DFT results

According to r2SCAN on HSE06 geometries, tungsten substituting for hafnium paired with lanthanum substituting for hafnium in monoclinic HfO₂ (space group P2₁/c, monoclinic) (charge +2, spin 1/2, about C1 symmetry) has a total net spin on hafnium atoms of -0.03 electrons, a total net spin on lanthanum atoms of 0.02 electrons, a total net spin on oxygen atoms of 1.01 electrons and a total net spin on tungsten atoms of 0.00 electrons.